Compound, Case, Functional, Remark, "log10 of the probability of reaction per impinging gas molecule at 300 °C, provided the layer does not block it"
N2H4* → NH2NH* + H* on Ru(10-15) precovered with 2.2 tmm nm⁻², "1.35 nm² cell, tmm: trimethylenemethane", harmonic transition-state theory on RPBE//rev-vdW-DF2, the layer has a lower arrangement that the search missed; counts from the reactant's rearranged layer; the search may have missed a lower arrangement of the layer; any barrier to entering the layer is left out, -0.5